Simulation summary

H2F3⁻-induced splitting of the Si–N bond of the water-solvated silicon nitride cluster Si(NHSiH3)2F-NHSiH3, 3 further explicit waters, etchant at 1 mol/L, associative path by LC-ωPBE-D3(BJ)/SMD//B3LYP-D4 (remark: this method missed its lab check) → free energy of the pre-reaction complex with respect to the isolated reactants at 25 °C 31.0 kJ mol⁻¹, ΔG‡(TS1) vs. separated reactants (Si–F formation + H transfer, 25 °C) 51.3 kJ mol⁻¹, Gibbs free energy of the first intermediate (adduct) relative to the separated reactants at 25 °C 21.3 kJ mol⁻¹, ΔG(TS2, 4 H transfers) vs. separated reactants at 25 °C 26.0 kJ mol⁻¹, Gibbs free energy of the second intermediate (adduct) relative to the separated reactants at 25 °C 1.7 kJ mol⁻¹, ΔG(INT3, adduct) vs. separated reactants at 25 °C -2.4 kJ mol⁻¹
SrTiO3 with the perovskite structure, (110) film at +2% biaxial strain, space group Cc, pseudocubic axes a ≤ b by r2SCAN+rVV10 (remark: not checked against measurements; the cell is polar, so this may be a frozen ferroelectric's response; omits the quantum motion that keeps real SrTiO3 non-polar) → polarization P from ionic displacements and formal charges 21.2 μC/cm²
isolated system of one neutral rubidium atom and one neutral thallium atom, lowest electronic state found, relative to the separate atoms by scalar-relativistic r2SCAN (remark: not checked against measurements; lacks spin-orbit coupling, which matters here) → pair potential V(r) at r = 1.1 Å 175.1 eV, pair potential V(r) at r = 1.2 Å 116.7 eV, pair potential V(r) at r = 1.3 Å 79.28 eV, pair potential V(r) at r = 1.4 Å 54.64 eV, pair potential V(r) at r = 1.5 Å 38.07 eV, pair potential V(r) at r = 1.6 Å 26.77 eV
RuH(PF3)(a) → RuH(a) + PF3(a) on the ruthenium (0001) surface by harmonic transition-state theory on rev-vdW-DF2 (remark: this method missed its lab check on barriers; a bond is so stretched that an adsorbate may be little more than its pieces; a ligand is bound by another atom than usual; the barrier may be far too high, as the path may not begin at the reactant's lowest pose; the path may not begin at the reactant's pose; the saddle is mainly another motion than the bond's breaking) → decadic logarithm of the forward rate coefficient in s⁻¹ at 200 °C 7.1, decadic logarithm of the forward rate coefficient in s⁻¹ at 300 °C 8.0, decadic logarithm of the forward rate coefficient in s⁻¹ at 400 °C 8.7
Ir(111)-(2×2) with 0.25 ML of O in fcc sites, intact adsorbed SiH2, coverage 0.98 per nm² by r2SCAN on r2SCAN+rVV10 geometries (remark: at best metastable, as a reacted form is lower; a bond of the surface opens) → work function with the adsorbate present 5.66 eV
non-crystalline In-Zn oxide of metal composition In:Zn = 5:1, O atom (bonded to 2 In and 2 Zn; 3.03 Å from the defect) at an O vacancy (charge +2; the missing O was bonded to 4 In; nearest metals In at 2.3 Å, In at 2.5 Å, In at 2.6 Å, In at 2.7 Å and Zn at 3.2 Å) by LAK on r2SCAN geometries (remark: such values missed their lab check; a learned potential made the glass; the sign means little, as η is near 1) → oxygen-17 quadrupolar coupling C_Q 2.05 MHz
the reaction SiHF2* → SiF2* + H* on Si-terminated MnP-type RhSi(011) (axes b < a < c) by harmonic transition-state theory on r2SCAN+rVV10//rev-vdW-DF2 (remark: the same calculation in rev-vdW-DF2 missed its lab check on barriers) → decadic logarithm of the forward rate coefficient in s⁻¹ at 200 °C 10.6, decadic logarithm of the forward rate coefficient in s⁻¹ at 300 °C 11.1, decadic logarithm of the forward rate coefficient in s⁻¹ at 400 °C 11.5, base-10 logarithm of the per-site reverse rate constant in s⁻¹ at 300 °C and unit coverages 8.9
the aqueous cleavage of the Si-O bond of Si(OH)3-OSiH3 (a cluster model of SiO2) by HF2⁻, 4 further explicit waters, etchant at 1 mol/L, associative path by ωB97M-V/SMD//B3LYP-D4 (remark: this method missed its lab check) → free energy of the pre-reaction complex with respect to the isolated reactants at 25 °C 16.2 kJ mol⁻¹, ΔG‡(TS1) vs. separated reactants (Si–F formation + H transfer, 25 °C) 51.3 kJ mol⁻¹, Gibbs free energy of the intermediate (adduct) relative to the separated reactants at 25 °C 30.6 kJ mol⁻¹, Gibbs energy of the Si–O cleavage/H-transfer transition state TS2 at 25 °C relative to the reactants at infinite separation 50.6 kJ mol⁻¹, ΔG_PC relative to isolated reactants (T = 25 °C) 11.4 kJ mol⁻¹